Simulation summary

PBEsol run on tetragonal barium lead niobium oxide BaPbNb2O6 (P4/mmm) finished: average volume per atom = 13.4 Å³/atom